At the r2SCAN+rVV10 level, the reaction H(g) + H* → H2(g) (abstraction by a radical) at a surface Si atom on Si(001)-(2×1):H at an in-plane strain of −3.0% (2.22 nm² simulation cell) shows a difference in zero-point energy between the separated products and the separated reactants (products minus reactants) of 0.06 eV.
According to r2SCAN+rVV10, the reaction Cl* + H* → HCl(g) (recombinative desorption) at the two atoms of one dimer (Si-Cl and Si-H) on otherwise H-covered Si0.5Ge0.5(001)-2×1, strained to the lattice of Si (−2.0%) (2.36 nm² cell) (remark: one random arrangement of the alloy) has a ZPE correction to the reaction energy, with separated products as the final state of -0.08 eV.